DFT results

the gas-phase reaction Si3H8 → SiH(SiH3)2 + H | PBE0-D3(BJ) | Si-H bond distance to the departing ligand in the reactant complex 1.489 Å | total Mayer-Wiberg bond order to the leaving ligand 0.97 | k_rel (relaxed force constant) of the bond undergoing dissociation 275 N/m | electronic dissociation energy with fragments kept at their geometries in the reactant 362 kJ mol⁻¹